{"compound": "monoclinic Sr₂NCl₃", "space_group": "C2/m", "method": "r2SCAN+rVV10", "minimum N–N interatomic distance [Å]": 1.23, "shortest Sr–N bond length [Å]": 2.47, "shortest Sr–Cl bond length [Å]": 2.93}
{"compound": "Sr2YAgCu2O7", "space_group": "Ima2", "method": "r²SCAN", "shortest Cu–O bond length [Å]": 1.91, "shortest Ag–O bond length [Å]": 2.05, "shortest Y–O bond length [Å]": 2.37, "shortest Sr–O bond length [Å]": 2.39}
{"compound": "ScZn3", "space_group": "Fm-3m", "method": "r²SCAN", "shortest Sc–Zn bond length [Å]": 2.73, "minimum Zn–Zn interatomic distance [Å]": 2.73}
{"compound": "monoclinic CuAl", "space_group": "P2₁/m", "method": "r²SCAN", "shortest Cu–Al bond length [Å]": 2.47}
{"compound": "colquiriite-type LiSrGaF₆", "method": "r²SCAN", "shortest Ga–F bond length [Å]": 1.89, "shortest Li–F bond length [Å]": 2.01, "shortest Sr–F bond length [Å]": 2.43}
{"compound": "orthorhombic Ba₂BiTe", "space_group": "Cmcm", "method": "r2SCAN+rVV10", "shortest Ba–Te bond length [Å]": 3.44, "minimum Bi–Bi interatomic distance [Å]": 3.54}
{"compound": "BaAg6Se4", "space_group": "P-6m2", "method": "r²SCAN", "shortest Ag–Se bond length [Å]": 2.73, "shortest Ba–Se bond length [Å]": 3.29}
{"compound": "orthorhombic Zr₂TaIr₃", "space_group": "Immm", "method": "r²SCAN", "shortest Ta–Ir bond length [Å]": 2.65, "shortest Zr–Ir bond length [Å]": 2.77}
{"compound": "monoclinic Ba₂Ir₂Ga", "space_group": "C2/c", "method": "r²SCAN", "shortest Ir–Ga bond length [Å]": 2.62, "minimum Ir–Ir interatomic distance [Å]": 2.62, "shortest Ba–Ir bond length [Å]": 3.15}
{"compound": "orthorhombic Ba₄PdBi₈", "space_group": "Pmm2", "method": "r2SCAN+rVV10", "shortest Pd–Bi bond length [Å]": 2.71, "minimum Bi–Bi interatomic distance [Å]": 3.12, "shortest Ba–Bi bond length [Å]": 3.56}
{"compound": "triclinic Ac₂CoPuO₈", "space_group": "P1̄", "method": "r2SCAN+U", "shortest Co–O bond length [Å]": 1.80, "shortest Pu–O bond length [Å]": 1.86, "shortest Ac–O bond length [Å]": 2.45}
{"compound": "monoclinic Ca₅Ag₂N₂", "space_group": "C2/m", "method": "r2SCAN+rVV10", "shortest Ca–N bond length [Å]": 2.19, "minimum Ag–Ag interatomic distance [Å]": 2.66}
{"compound": "orthorhombic Cs₂NiAs₂", "space_group": "Cmcm", "method": "r2SCAN+rVV10", "shortest Ni–As bond length [Å]": 2.34, "shortest Cs–Ni bond length [Å]": 3.37, "shortest Cs–As bond length [Å]": 3.59}
{"compound": "zeta-V₄C₃", "method": "r²SCAN", "shortest V–C bond length [Å]": 1.98}
{"compound": "tetragonal Na₂BaNp₂O₇", "space_group": "I4/mmm", "method": "r2SCAN+U", "shortest Np–O bond length [Å]": 1.99, "shortest Na–O bond length [Å]": 2.32, "shortest Ba–O bond length [Å]": 2.94}
{"compound": "monoclinic C₇H₇N₅", "space_group": "P2₁/c", "method": "r2SCAN+rVV10", "shortest H–N bond length [Å]": 1.02, "shortest C–H bond length [Å]": 1.08, "shortest C–N bond length [Å]": 1.32}
{"compound": "rhombohedral Ba₂Ag₂Au₁₅", "space_group": "R3̄m", "method": "r²SCAN", "minimum Ag–Ag interatomic distance [Å]": 2.74, "minimum Au–Au interatomic distance [Å]": 2.79, "shortest Ba–Au bond length [Å]": 3.42}
{"compound": "trigonal Cs₃SrMn₂Cl₉", "space_group": "P3̄m1", "method": "r2SCAN+U+rVV10", "shortest Mn–Cl bond length [Å]": 2.52, "shortest Sr–Cl bond length [Å]": 2.80, "shortest Cs–Cl bond length [Å]": 3.68}
{"compound": "orthorhombic Sr₂ZnBi₂", "space_group": "Ibam", "method": "r2SCAN+rVV10", "shortest Zn–Bi bond length [Å]": 2.82, "shortest Sr–Zn bond length [Å]": 3.26}
{"compound": "monoclinic LiAgP₂S₆", "space_group": "C2/c", "method": "r²SCAN", "shortest P–S bond length [Å]": 1.97, "shortest Ag–S bond length [Å]": 2.45, "shortest Li–S bond length [Å]": 2.52}
{"compound": "monoclinic Rb₃TlV₂Cl₉", "space_group": "C2/m", "method": "r2SCAN+U+rVV10", "shortest V–Cl bond length [Å]": 2.36, "shortest Tl–Cl bond length [Å]": 3.03, "shortest Rb–Cl bond length [Å]": 3.44}
{"compound": "cubic RhPdPtSn", "space_group": "F4̄3m", "method": "r²SCAN", "shortest Pd–Pt bond length [Å]": 2.74, "shortest Rh–Pd bond length [Å]": 2.74, "shortest Rh–Sn bond length [Å]": 2.74}
{"compound": "hexagonal Y₈Cu", "space_group": "P6̄2m", "method": "r²SCAN", "shortest Y–Cu bond length [Å]": 2.92, "minimum Y–Y interatomic distance [Å]": 3.41}
{"compound": "C11H9N3O2S", "space_group": "P21", "method": "r2SCAN+rVV10", "shortest H–N bond length [Å]": 1.02, "shortest C–H bond length [Å]": 1.08, "shortest O–N bond length [Å]": 1.23, "shortest C–N bond length [Å]": 1.29, "minimum C–C interatomic distance [Å]": 1.37, "shortest C–S bond length [Å]": 1.71}